DFT results

LuNbS4 (space group I4_1/a) by PET-OMAD-S (machine-learned potential) (remark: doubtful: the cell is unstable against strain in DFT) -> elastic stiffness constant C11 82.42 GPa, elastic stiffness constant C12 79.55 GPa, elastic stiffness constant C13 40.27 GPa, elastic stiffness constant C33 70.60 GPa, elastic stiffness constant C44 -0.48 GPa
AlCoO3 (space group R-3), fixed TiAlO3 cell by DFT (r2SCAN) -> average nearest-neighbor distance 1.920 Å, average nearest-neighbor distance at the 6-coordinate Co site 1.980 Å
Al3AsInSb3 (space group R3m), fixed InAl3PSb3 cell by DFT (r2SCAN) -> average nearest-neighbor distance 2.595 Å, average nearest-neighbor distance at the 4-coordinate As site 2.590 Å
CsKPdCl4 (space group Pmmm) by PBEsol+DMFT -> max. long-lived d moment (PM state) 0.024 Bohr magnetons, largest instantaneous d-electron local moment 0.807 Bohr magnetons